Calculated properties

AlGaScN<sub>3</sub> (space group I4mm) was studied in PET-OMat-S (machine-learned potential), where its ΔH<sub>f</sub> equals -1.01 eV/atom. SbNbC<sub>2</sub> (space group P6<sub>3</sub>mc) was studied in DFT-PBE (remark: doubtful: it includes the strain energy of another functional's geometry), where its ΔH<sub>f</sub> equals 0.65 eV/atom.